Simulation summary

* MnFeSiO₄ (Pnma, No. 62), couplings: orders-hse06, transition: Néel, kelvin: 300: UppASD on a fit to orders in HSE06 T_N used for spin dynamics 64 K
* HoFeO₃ (Pnma, No. 62): UppASD on a fit to orders in HSE06 T_N used for spin dynamics 680 K, f_max of the magnon dispersion at 300 K 15.3 THz, linewidth of the highest-frequency magnons at 300 K 1.3 THz
* Sr₂Fe₂O₅ (Fmmm, No. 69): UppASD on a fit to orders in HSE06 T_N used for spin dynamics 636 K, f_max of the magnon dispersion at 300 K 19.4 THz, linewidth of the highest-frequency magnons at 300 K 1.5 THz
* brownmillerite Ca₂FeAlO₅: UppASD on a fit to orders in HSE06 T_N used for spin dynamics 520 K, f_max of the magnon dispersion at 300 K 15.9 THz, linewidth of the highest-frequency magnons at 300 K 1.5 THz